Computed values

Q: What does PBEsol ΔSCF on r2SCAN geometries give for a pair made of oxygen-site sulfur and silicon-site gallium (S_O–Ga_Si) in α-quartz silica [P3221] (charge +1, atom: Ga with 3 O at 1.75 to 2.06 Å and 1 S at 2.34 Å, part of the defect) (remark: such values missed their lab check, which had only other elements)?
A: The Ga 2p binding energy minus that of gallium substituting for silicon in charge state -1 is 3.03 eV.

Q: What does r2SCAN+rVV10 with HSE06 band edges give for Si on As's site in monoclinic As2Se3 [P21/c] (on the 4e site with 3 Se neighbours at a mean 2.42 Å) (remark: a charge may not be stable; such peaks were too low in GaN; this method missed its lab check on levels)?
A: The luminescence band maximum for radiative capture of a hole by the defect with charge -1 is 0.73 eV.

Task: estimate the r2SCAN+rVV10 result for adsorbed Co cluster of size n = 6 on Al(111) (lowest flat-lying form).
Answer: shortest intracluster Co–Co distance 2.35 Å, shortest distance to a surface Al atom 2.35 Å, sum of the Hirshfeld spin moments of the cluster atoms 9.8 μ_B and adhesion energy relative to the free cluster frozen in its supported geometry (positive = bound) 11.55 eV

Task: estimate the RPBE on r2SCAN geometries result for an extra Ir atom in amorphous Ta4N5 (relaxed from the largest voids, mean over sites) (remark: the same calculation in r2SCAN missed its lab check; a learned potential made the glass; the glass settled further at some sites; single hops understate the barrier to diffusion).
Answer: lowest hopping barrier (single jump) 1.29 eV and transition-state solution energy for the easiest hop, relative to bulk iridium 2.30 eV

Q: What does rev-vdW-DF2 give for F overlayer of adatoms on Si-terminated TaSi2(10-12) (1.53 nm² cell) (remark: the surface itself rearranges)?
A: The eΦ at an adsorbate coverage of 9.8 per nm² is 6.11 eV, the q_Bader per adsorbate (average, 9.8 nm⁻²) is -0.85 e, the eΦ at an adsorbate coverage of 11.8 per nm² is 6.13 eV and the q_Bader per adsorbate (average, 11.8 nm⁻²) is -0.84 e.

Task: estimate the RPBE result for a single Ir adatom at a B step (with a triangular microfacet), with Ag in every second site of its edge, of Ir(111) (remark: the same calculation in r2SCAN+rVV10 missed its lab check on barriers; the adatom is metastable, as it's lower once it enters or rearranges the surface; the added element's arrangement is assumed).
Answer: hop barrier on the terrace at the top of the step 0.467 eV, step-edge diffusion barrier (hopping along the step's foot) 0.511 eV, downhill hopping barrier across the step, from the upper edge 1.490 eV, ESB for a descending hop (descent transition state relative to terrace transition state) 0.681 eV, step-descent barrier by exchange, from the upper step edge 0.552 eV and Schwoebel barrier for exchange at the step edge (descent saddle less terrace saddle) -0.258 eV

Task: estimate the DD-PBE0 result for amorphous Ga-Zn-O (Ga:Zn = 1:5) containing one interstitial O2 molecule (at a site beside a void where it rests at charge 0 as a triplet O2 molecule, with O bonded to no metal, and O bonded to Zn at 2.38 Å, Fermi level at the conduction band minimum, against O2 gas) (remark: a learned potential made the glass; not checked against measurements, and a related check on crystals missed; without dispersion; one site in one model).
Answer: energy required to form the defect in charge state 0 0.57 eV and energy required to form the defect in charge state -1 -1.13 eV

Q: What does r2SCAN meta-GGA give for InP (F-43m) with Cd on 3.12% of the In sites (6.1×10²⁰ cm⁻³) (periodic array of neutral dopants, at the undoped r2SCAN+rVV10 lattice, no spin-orbit coupling) (remark: not checked against measurements)?
A: The band velocity at EF normalised to the undoped value after correction for band folding by the dopant array is 0.99, the unfolded spectral weight at the Fermi level is 93 %, the Cd character of the band at the Fermi surface is 2.7 % and the site-projected band weight at the Fermi surface (replaced atom, before doping) is 0.8 %.

Q: What does r2SCAN meta-GGA give for an O vacancy near the interface of SiO2 on Si0.75Ge0.25(001) strained to Si (2.0 Å into the amorphous SiO2 from interface 1, total charge 0, reaction: Si-Si + H2O → Si-OH + H-Si) (remark: one path at one site in one model; not checked against measurements)?
A: The Ea (forward) is 1.07 eV, the backward barrier is 2.21 eV and the EFS − EIS is -1.14 eV.

Task: estimate the RPBE ΔSCF on r2SCAN+rVV10 geometries result for an N atom (bonded to 2 C and Hf, and to Ti of the surface; N-C 1.46 Å, N-Hf 2.10 Å, N-surface Ti 2.39 Å) of intact adsorbed Hf(NMe2)4 on TiN(100) (clean surface) (coverage 0.86 per nm²) (remark: not checked against measurements; the hole is probably overscreened in this small cell).
Answer: BE(N 1s) + Φ(adsorbate-free surface) − BE(N 1s, N bonded to 2 C and Hf in Hf(NMe2)4 gas) -0.81 eV

Task: estimate the LAK with a full core hole on r2SCAN geometries result for an O atom (neighbours Ga at 1.84 Å (which has 4 O), In at 2.08 Å (6 O), In at 2.10 Å (5 O); 2.47 Å from the defect) at an O vacancy (charge 0; the missing O was bonded to 3 In and 1 Ga; nearest metals Ga at 1.7 Å, In at 2.0 Å, In at 2.5 Å, In at 2.7 Å and In at 3.2 Å) in amorphous In-Ga oxide (In:Ga = 1:1) (1 eV broadening, energy scale calibrated to ZnO's measured peak) (remark: such values missed their lab check; a learned potential made the glass; it may ionize in a larger cell).
Answer: leading-edge position of the O K-edge XAS at σ_abs = 0.25 Mb 531.71 eV, E_centroid (O K-edge XAS, 528–548 eV) 538.41 eV, O K-edge XANES peak energy (peak 1 of 4) 533.1 eV, O K-edge absorption peak energy (2nd of 4 peaks) 534.9 eV, photon energy at the 3rd of 4 O K-edge absorption maxima 537.8 eV and O K-edge XANES peak energy (peak 4 of 4) 542.9 eV

Task: estimate the ωB97M-V//ωB97X-D3(BJ) result for gaseous RuCpCl(CO) (name: carbonylchloro(cyclopentadienyl)ruthenium) (remark: not checked against measurements).
Answer: vertical ionization potential 8.15 eV, adiabatic ionisation potential (AIP) 7.86 eV, VEA 1.37 eV, adiabatic EA 1.76 eV and vertical detachment energy (VDE) of the anion 2.05 eV

Task: estimate the r2SCAN meta-GGA result for interstitial O in amorphous In-Ga-Zn-O with an In:Ga:Zn atomic ratio of 1:1:4 (at a site where it rests at charge 0 as a peroxide ion, with O bonded to Zn at 2.09 Å, Zn at 2.48 Å, In at 2.58 Å, and O bonded to Zn at 2.07 Å, In at 2.20 Å, In at 2.23 Å) (remark: a learned potential made the glass; not checked against measurements, and a related check on crystals missed; the RPA puts such levels lower in energy; one site in one model).
Answer: (0/2−) transition level below the conduction band 0.74 eV

Q: What does DFT (PBEsol) give for rutile-structured TiO2 with Ti-site co-substitution of 1 In and 1 Ta per 8-f.u. supercell (lowest arrangement found, stress-free, space group P1, the ideal rutile cell's axes a ≤ b) (remark: the same calculation in PBEsol on the r2SCAN+rVV10 structure missed its lab check; functionals give different space groups)?
A: The clamped-ion permittivity ε∞,a is 6.41, the ion-clamped dielectric constant along b is 6.42 and the high-frequency dielectric constant along c is 7.50.

Q: What does LAK + Landauer transport give for the MnP-type NiSi(010) / Si-terminated fluorite NiSi2(111) junction (listed from the bottom up, matched at 4:9 surface cells, strained by up to 1.7%, each crystal's close-packed rows turned from the last one's by 13°) (remark: the same calculation in r2SCAN missed its lab check on sharp joins of pure metals; an idealized interface)?
A: The ASR (area-specific resistance) is 3.61 fΩ m², the average electron reflection probability R from the lower NiSi side is 66.9 %, the average reflection probability of electrons arriving from the overlying NiSi2 is 65.8 % and the conductance per area from the Landauer formula is 0.1837 ×10¹⁵ S/m².

Task: estimate the optB88-vdW//rev-vdW-DF2 result for AlH(CH3)2 on the mixed aluminum/nickel-terminated NiAl (110) surface (remark: the same calculation in rev-vdW-DF2 missed its lab check on binding energies).
Answer: ΔG_ads (harmonic approximation, 200 °C, 10 Pa) -0.44 eV, ΔG_ads (harmonic approximation, 300 °C, 10 Pa) -0.19 eV and ΔG_ads (harmonic approximation, 400 °C, 10 Pa) 0.07 eV